| formula | symmetry | method | polar optical phonon (POP) fraction of intrinsic hole scattering at 600 K [%] | AMSET peak σS² along the most favorable axis divided by σS² along the least favorable axis at equal p-type doping and 600 K | AMSET best-axis power factor S²σ at optimal hole doping at 600 K [μW/(cm K²)] | electrical conductivity σ computed with AMSET for 10¹⁹ cm⁻³ hole doping at 600 K [S/cm] | AMSET-calculated mobility at 600 K for a hole concentration of 10¹⁹ cm⁻³ [cm2/V·s] |
|---|---|---|---|---|---|---|---|
| Nb2Se9 | P-1, No. 2 | AMSET without the carriers' screening of phonons (r²SCAN's bands fitted to HSE06's, with spin-orbit coupling) | 98 | 4.1 | 2.9 | 1 | 1 |
| Sr3In2P4 | Pnnm | AMSET without the carriers' screening of phonons (r²SCAN's bands fitted to HSE06's, with spin-orbit coupling) | 98 | 3.9 | 8.8 | 20 | 12 |
| InS (indium monosulfide) | P6_3/mmc, No. 194 | AMSET without the carriers' screening of phonons (r²SCAN's bands fitted to HSE06's, with spin-orbit coupling) | 92 | 4.8 | 14.6 | 30 | 19 |
| Al2SiTe | I-42d, No. 122 | AMSET without the carriers' screening of phonons (r²SCAN's bands fitted to HSE06's, with spin-orbit coupling) | 87 | 1.2 | 33.9 | 64 | 40 |
| Cu2MgSiTe4 | I-42m, No. 121 | AMSET without the carriers' screening of phonons (r²SCAN's bands fitted to HSE06's, with spin-orbit coupling) | 91 | 1.1 | 26.5 | 103 | 64 |
| rock salt scandium nitride | - | AMSET without the carriers' screening of phonons (r²SCAN's bands fitted to HSE06's, with spin-orbit coupling) | 98 | 1.0 | 15.6 | 68 | 43 |
| HfGeTe4 | Cmc21 | AMSET without the carriers' screening of phonons (r²SCAN's bands fitted to HSE06's, with spin-orbit coupling) | 93 | 52.8 | 43.8 | 81 | 50 |
| AsBiOSr4 | I4mm, No. 107 | AMSET without the carriers' screening of phonons (r²SCAN's bands fitted to HSE06's, with spin-orbit coupling) | 97 | 26.9 | 5.8 | 26 | 16 |
| Mg(OH)F | Pnma | AMSET without the carriers' screening of phonons (r²SCAN's bands fitted to HSE06's, with spin-orbit coupling) | 96 | 486.1 | 4.5 | 1 | 1 |
| CdGaSSb | R3m, No. 160 | AMSET without the carriers' screening of phonons (r²SCAN's bands fitted to HSE06's, with spin-orbit coupling) | 92 | 26.0 | 13.3 | 126 | 79 |
| Sc2Se2Te | Immm, No. 71 | AMSET without the carriers' screening of phonons (r²SCAN's bands fitted to HSE06's, with spin-orbit coupling) | 98 | 6.2 | 12.2 | 61 | 38 |
| AsInSeZn | R3m, No. 160 | AMSET without the carriers' screening of phonons (r²SCAN's bands fitted to HSE06's, with spin-orbit coupling) | 92 | 7.5 | 15.3 | 62 | 39 |